Computed values

With DFT-r2SCAN, we obtain for Li4Au2InSn [I-42d] a formation energy of -0.54 eV/atom.
With r²SCAN+D4, we obtain for monoclinic NbSCl₃ [P2/c] a formation energy of -1.43 eV/atom.
Calculations on hexagonal Ba₄OI₆ [P6₃mc] with r²SCAN+rVV10 yield a density of 5.10 g/cm³, an energy above competing phases of -26 meV/atom and a cohesive energy of 4.17 eV/atom.
Calculations on orthorhombic bismuth chloride (BiCl₃) [Immm] with DD-r²SCANH with spin-orbit coupling yield an excess of the least direct gap over the band gap by DD-r2SCANH of 0.23 eV.
With DFT-HSE06, we obtain for monoclinic LiInHPO₃ [C2] a calculated band gap of 3.26 eV.
Calculations on RaPd3Ga2 [P6/mmm] with DFT-r2SCAN yield a magnetic moment of 0.00 μB/atom.
With DFT-PBEsol, we obtain for orthorhombic lanthanum aluminum silicide (La₂AlSi) [Amm2] a resistivity at 300 K of 74.3 μΩ cm.
Calculations on rhombohedral lead zinc telluride (PbZnTe₂) [R3m] with r²SCAN+rVV10 yield a calculated band gap of 0.87 eV.